Simulation summary

[DFT (r2SCAN)] ZrTa3 [No. 65]: reflectance trough wavelength = 520 nm, minimum reflectance of the dip = 38 %
[r²SCAN+rVV10] Cr2GeTe6 [P-31m]: electric field gradient Vzz at Cr = 0.99 ×10²¹ V/m², asymmetry parameter of the electric field gradient at Cr = 0.00, magnitude of CQ(Cr) = 3.61 MHz, highest-frequency Cr NQR line = 1.80 MHz, electric field gradient Vzz at Ge = 1.21 ×10²¹ V/m², asymmetry parameter of the electric field gradient at Ge = 0.00
[DFT (r2SCAN)] La2Cu3Ga4Sn [No. 115]: number of 4s electrons per gallium atom in filled states = 1.2, normalized first moment of the occupied Ga 4s projected density of states about EF = -6.40 eV, number of 4p electrons per gallium atom in filled states = 2.3, normalized first moment of the occupied Ga 4p projected density of states about EF = -2.74 eV, number of 5s electrons per tin atom in filled states = 1.2, normalized first moment of the occupied Sn 5s projected density of states about EF = -8.18 eV
[r²SCAN+rVV10] KAl2(PO4)2F·4H2O [No. 32]: modulus of rigidity = 37.9 GPa, elastic modulus (E) = 94.2 GPa, Poisson's ratio = 0.24, mass per unit volume = 2.53 g/cm^3, modulus of hydrostatic compression = 59.9 GPa, universal anisotropy index A^U = 0.42 [experiment: density = 2.44 g/cm³ (orthorhombic)]